Computed values

Q: What does GLLB-SC give for ordered Cd₀.₇₅Zn₀.₂₅Se₀.₇₅Te₀.₂₅ (space group Cm)?
A: The electron effective mass m* is 0.09 m₀.

Task: estimate the TASK result for ordered Ge₀.₅Si₀.₅S₂ (space group I-4).
Answer: electron effective mass m* 0.97 m₀

Task: estimate the r2SCAN result for GaScMgS₄ (space group Imma).
Answer: electron effective mass m* 0.25 m₀

Task: estimate the r2SCAN result for LiBaSF (space group P4/nmm).
Answer: electron effective mass m* 0.71 m₀

Task: estimate the r2SCAN result for SnCaP₂ (space group I-42d).
Answer: electron effective mass m* 0.68 m₀

Task: estimate the LMBJ result for ordered CdS₀.₂₅Se₀.₂₅Te₀.₅ (space group P-42m).
Answer: electron effective mass m* 0.17 m₀

Task: estimate the r2SCAN result for SnCa₂Te₃ (space group P-3m1) (remark: doubtful).
Answer: electron effective mass m* 0.26 m₀

Q: What does WC give for ScTaO4 (space group Cmmm) (remark: doubtful)?
A: The electron effective mass m* is 0.87 m₀.

Q: What does TASK give for RbYTe2 (space group R3m)?
A: The electron effective mass m* is 0.63 m₀.

Task: estimate the PBEsol result for ordered Mg₀.₅Cd₀.₅Te₀.₇₅S₀.₂₅ (space group Cm).
Answer: electron effective mass m* 0.14 m₀

Q: What does PBEsol give for ordered CuGaS₀.₅Se₁.₅ (space group C2)?
A: The electron effective mass m* is 0.05 m₀.

Task: estimate the PBEsol result for CaCsI₃ (space group Cmcm).
Answer: electron effective mass m* 0.63 m₀

Task: estimate the r2SCAN result for ordered Mg₀.₇₅Zn₀.₂₅Se₀.₅Te₀.₅ (space group R3m).
Answer: electron effective mass m* 0.17 m₀

Task: estimate the WC result for ordered Cd₀.₅Hg₀.₂₅Zn₀.₂₅S (space group Cm).
Answer: electron effective mass m* 0.10 m₀

Task: estimate the r2SCAN result for ordered Mg₀.₁₂₅Cd₀.₂₅Zn₀.₆₂₅S (space group P3m1).
Answer: electron effective mass m* 0.20 m₀

Task: estimate the rVV10 result for As₂S₂Se (space group R-3m).
Answer: electron effective mass m* 0.15 m₀

Task: estimate the mBJ result for PbHf₃Ba₄O₁₂ (space group P4/mmm).
Answer: electron effective mass m* 0.55 m₀

Q: What does HISS give for Mn₂Sr₂OS₂F₂ (space group I4/mmm)?
A: The electron effective mass m* is 0.60 m₀.

Task: estimate the MGGAC result for ZnAlAsS (space group R3m).
Answer: electron effective mass m* 0.24 m₀

Task: estimate the rVV10 result for Pb2BiNbO6 (space group R3).
Answer: electron effective mass m* 0.86 m₀

Task: estimate the MVS result for GaAl₂K₃Sb₃H₃ (space group Cm).
Answer: electron effective mass m* 0.35 m₀

Task: estimate the AM05 result for LiCuHgSnS4 (space group I-4).
Answer: electron effective mass m* 0.12 m₀

Task: estimate the r²SCAN+D3(BJ) result for TlLiO (space group R-3m).
Answer: electron effective mass m* 0.76 m₀

Q: What does r²SCAN+SOC give for AlCu₂BSe₄ (space group I-4)?
A: The electron effective mass m* is 0.16 m₀.